When a surface Mg atom (bonded to 5 O, and to C of the adsorbate; 0.1 Å above the adsorbate-free surface's top heavy atom) beside intact adsorbed CF2 on pristine MgO(100) (surface coverage 0.71 nm⁻²) is calculated with HSE06 ΔSCF on r2SCAN+rVV10 geometries (remark: its lab check passed, but had no case like this; at best metastable, as a reacted form is lower), the ΔE_B(Mg 2p3/2) relative to the substrate line is 0.38 eV.